{"formula": "germanium (100) surface in the 2×1 reconstruction with one bromine atom at each end of every dimer", "case": "etch step (*Ge)2(*GeBr)GeBr + HCl(g) → (*Ge)2GeBrCl + *GeHBr (HCl breaking the Ge-Ge dimer bond), simulation box with 1.28 nm² in-plane area", "xc": "r2SCAN+rVV10", "Ge-Cl distance at the transition state (a bond that the reaction forms) [Å]": 2.50, "Ge-H distance at the transition state (a bond that the reaction forms) [Å]": 1.86, "chlorine–hydrogen separation in the transition state for the bond that breaks [Å]": 1.47, "TS bond distance of the Ge–Ge bond cleaved in the reaction [Å]": 3.05, "lower limit on the imaginary-mode frequency νi at the saddle point [cm^-1]": 636}